compound	system	method	remark	⁹¹Zr isotropic hyperfine coupling constant [MHz]
monoclinic O2Zr	Sr_Zr–v_O complex, charge +1, spin 1/2, on the O site with 3 Zr at a mean 2.09 Å, about C1 symmetry, nucleus: Zr with 7 O at 2.04 to 2.19 Å, 2.17 Å from the atom with the most spin	r2SCAN on HSE06 geometries	this charge is never the stable one; the isotropic part is numerically unsure by about 3 MHz; the isotropic part lacks core polarization; in a test radical the isotropic part was over 25% off the all-electron value	12.0